Computed values

compound, space group, system, theory, remark, result
W2RuAl3, "P63/mmc, no. 194", -, hybrid DFT (HSE06), -, DOS within ~0.4 eV of EF 0.366 states/eV per atom
SrMg2InSn, "Fmm2, no. 42", -, DFT (LDA), -, DOS within ~0.4 eV of EF 0.296 states/eV per atom
Y10PN, "P2/m, no. 10", -, DFT (r2SCAN), -, DOS within ~0.4 eV of EF 1.183 states/eV per atom
Mg2AgZn3, "R-3m, no. 166", -, rSCAN, -, DOS within ~0.4 eV of EF 0.241 states/eV per atom
Ti2NbTa3N6, "R3, no. 146", with the lattice vectors of Ti2NbMo3N6, DFT-PBEsol, -, DOS within ~0.4 eV of EF 0.362 states/eV per atom
La6Sb3Se2S, "C2/m, no. 12", -3% [010] uniaxial strain, DFT-PBEsol, -, DOS within ~0.4 eV of EF 0.443 states/eV per atom; strain energy Es 15.67 meV/atom; uniaxial normal stress (compression negative) -5.884 GPa
Sr2Au4ZnAgAl4, C2/m, -, DFT-PBEsol, -, "DOS within ~0.4 eV of EF 0.335 states/eV per atom; GH 35.58 GPa; E_Hill 92.18 GPa; maximum phonon frequency at Γ (simulation cell) 302.1 1/cm; energy of mixing ΔE_mix (reference states: SrAu2AgAl2 and SrAu2ZnAl2, both in space group P-3m1) -4.560 meV/atom; ν_VRH 0.295"
YCoNi3Sn, "P2/m, no. 10", -, DFT-PBEsol, -, "DOS within ~0.4 eV of EF 0.972 states/eV per atom; GH 72.49 GPa; E_Hill 188.1 GPa; maximum phonon frequency at Γ (simulation cell) 321.7 1/cm; energy of mixing ΔE_mix (reference states: YNi4Sn and YCo4Sn, both in space group Cmmm) 1.441 meV/atom; ν_VRH 0.297"
ordered NbW0.5Mo0.5, "P4/mmm, no. 123", -, hybrid DFT (HSE06), -, DOS within ~0.4 eV of EF 0.594 states/eV per atom; maximum phonon frequency at Γ (simulation cell) 273.5 1/cm
Pd2Ni4ZnCd5, "I4/mmm, no. 139", under 3 GPa, HSE12s, -, DOS within ~0.4 eV of EF 0.275 states/eV per atom
C4Nb7Mo, "P3m1, no. 156", -, DFT-PBEsol, -, "DOS within ~0.4 eV of EF 0.490 states/eV per atom; GH 104.8 GPa; E_Hill 274.4 GPa; maximum phonon frequency at Γ (simulation cell) 658.4 1/cm; energy of mixing ΔE_mix (reference states: CMo2 and CNb2, both in space group P-3m1) -9.734 meV/atom; ν_VRH 0.308"
Fe2Pd3Zn, "P4/mmm, no. 123", -, DFT (LDA), -, DOS within ~0.4 eV of EF 0.708 states/eV per atom; degree of spin polarisation around EF -55.71 %; maximum site-projected spin moment 2.900 μB
A15 Zr3Au, "Pm-3n, no. 223", -, DFT-PBEsol, -, DOS within ~0.4 eV of EF 1.017 states/eV per atom; maximum phonon frequency at Γ (simulation cell) 239.8 1/cm
MoNb2W3, P4/mmm, -, SG4, -, DOS within ~0.4 eV of EF 0.499 states/eV per atom
LaCuAl2Ga, "Fmm2, no. 42", -, HISS, -, DOS within ~0.4 eV of EF 0.238 states/eV per atom; maximum phonon frequency at Γ (simulation cell) 308.2 1/cm
PtAlSn, "F-43m, no. 216", -, hybrid DFT (HSE06), doubtful, DOS within ~0.4 eV of EF 0.276 states/eV per atom